[DFT (r2SCAN)] Ti2N2F (space group I4/mmm): ΔHf = -2.34 eV/atom
[DFT (r2SCAN)] Ti6NbCN6 (space group R3m): ΔHf = -1.73 eV/atom
[DFT (r2SCAN)] orthorhombic Sr3Ti3O8 (space group Pmmm): ΔHf = -3.30 eV/atom
[r2SCAN+U] KBaCuO3 (space group Pbca): ΔHf = -1.65 eV/atom
[hybrid DFT (HSE06)] B-niobium(V) oxide: ΔHf = -2.73 eV/atom [observed: Nb2O5 (phase not stated): formation enthalpy = -1940 kJ/mol (298 K)]
[DFT (r2SCAN)] orthorhombic CuFeTeSe (space group Pmm2): ΔHf = -0.21 eV/atom
[rev-vdW-DF2] trigonal WN2H (space group P3m1): ΔHf = -0.37 eV/atom
[DFT (r2SCAN)] SnGeS2 (space group R3m): ΔHf = -0.28 eV/atom